crystal	symmetry	case	method	result
CrAl intermetallic	#227	(110) plane strained biaxially by -1.5%	r2SCAN meta-GGA	total magnetic moment per atom 0.0 Bohr magnetons per atom
ordered HfSi1.5Ge0.5	#38	-	r2SCAN meta-GGA	V/N 17 Å3/atom